* ordered ZnSn0.5Si0.5O3 in R3: DFT-PBEsol directional harmonic mean hole mass ⟨1/mh*⟩⁻¹ 2.133 mₑ, VRH shear modulus G 47.17 GPa, VRH Young's modulus 129.2 GPa, highest Γ-point phonon frequency of the simulation cell 682.8 cm^-1, ΔH_mix relative to ZnSnO3 (R-3) and ZnSiO3 (R-3) 34.18 meV atom⁻¹, Poisson's ratio from the Hill-averaged bulk and shear moduli 0.370
* ordered InP0.25As0.25Sb0.5 in P3m1, -0.75% biaxial strain in the (0001) plane, indexed on the ordered cell: r²SCAN+rVV10 calculated E_gap (HOMO-LUMO) 0.000 eV